r2SCAN meta-GGA run on orthorhombic MgHf₂In₅ (space group Pbam) finished: interband ε2 at 0.5 eV = 94, interband ε2 at 0.75 eV = 44, interband ε2 at 1 eV = 25, interband ε2 at 1.25 eV = 17, interband ε2 at 1.5 eV = 18, interband ε2 at 2 eV = 25
r2SCAN+rVV10 run on Ag2BiSnTe4 (space group P2/m) finished: modulus of rigidity (G) = 23.8 GPa, Young's modulus = 62.8 GPa, Poisson's ratio (μ) = 0.32, volumetric mass density = 7.78 g cm⁻³, bulk modulus = 57.7 GPa, AU = 0.68
r2SCAN meta-GGA run on tetragonal TiCu₂ (space group I4/mmm) finished: interband ε2 at 0.5 eV = 16, interband ε2 at 0.75 eV = 31, interband ε2 at 1 eV = 35, interband ε2 at 1.25 eV = 32, interband ε2 at 1.5 eV = 27, interband ε2 at 2 eV = 21
r2SCAN meta-GGA run on triclinic LaMgCo (space group P1̄) finished: average spin moment per Co atom including induced moments = 1.05 Bohr magnetons
r2SCAN meta-GGA run on tetragonal VCo₂Ir (space group P4/mmm) finished: average spin moment per V atom including induced moments = 0.83 Bohr magnetons, average spin moment per Co atom including induced moments = 1.27 Bohr magnetons
r2SCAN + SOC run on TlAsClF3 (space group P-1) finished: hole-band spin splitting = 0.00 meV, k-linear spin-splitting coefficient of the valence band = 0.00 eV Å, conduction-band spin splitting Δc = 0.00 meV, SOC-induced spin-splitting parameter α (conduction band) = 0.00 eV Å
r2SCAN+rVV10 run on rhombohedral NaPmSe₂ (space group R3̄m) finished: average QTAIM atomic volume of Na = 9.6 Å3, average QTAIM atomic volume of Pm = 19.1 Å3, average QTAIM atomic volume of Se = 38.6 Å3
r2SCAN meta-GGA run on tetragonal PtCuAu₂ (space group P4mm) (remark: metallic, and in good metals electrons carry most of the heat) finished: Pugh ratio (K/G) = 4.88, longitudinal speed of sound = 3.61 km s⁻¹, speed of sound (transverse waves) = 1.45 km s⁻¹, Debye sound velocity vD = 1.64 km s⁻¹, θD = 196 K, theoretical minimum κL = 0.58 W/(m·K)
r2SCAN + SOC run on monoclinic Cs₃KCd₂Pb₂ (space group Pm) finished: hole-band spin splitting = 49 meV, conduction-band spin splitting Δc = 43 meV, SOC-induced spin-splitting parameter α (conduction band) = 0.66 eV Å
r2SCAN+U shifted to the HSE06 gap run on monoclinic BiV₅O₁₀ (space group C2/m) finished: computed onset–gap separation (E_onset − E_gap) = 0.02 eV, direct absorption onset at α = 10 μm⁻¹ = 1.25 eV, absorption coefficient at 589 nm from direct transitions = 26 per μm, ideal PCE at 0.5 μm absorber thickness (direct transitions only) = 30.0 %
r2SCAN+rVV10 run on trigonal CsPbRhCl₆ (space group P312) finished: average QTAIM atomic volume of Cs = 39.1 Å3, average QTAIM atomic volume of Pb = 25.0 Å3, average QTAIM atomic volume of Rh = 13.3 Å3, average QTAIM atomic volume of Cl = 31.9 Å3
r2SCAN+U run on Ni2PaTeO8 (space group Cmmm) finished: Ni 3d partial density of states at the Fermi level per eV per Ni atom = 0.27, Pa 6d partial density of states at the Fermi level per eV per Pa atom = 0.014, Pa 5f partial density of states at the Fermi level per eV per Pa atom = 0.22, Te 5s partial density of states at the Fermi level per eV per Te atom = 0.002, Te 5p partial density of states at the Fermi level per eV per Te atom = 0.007, O 2p partial density of states at the Fermi level per eV per O atom = 0.24